| compound | space group | system | theory | result |
|---|---|---|---|---|
| Ti2GeN | No. 194 | Nb-on-Ti substitution, site fraction 1/16 | HSE12s | density of states N(E) averaged over approximately EF ± 0.4 eV 0.446 states/eV per atom |
| SnAg2Ba5 | No. 69 | Pd-on-Ag substitution, site fraction 1/8 | PET-MAD-S 1.6 (machine-learned potential) | energy of substitution -0.70 eV |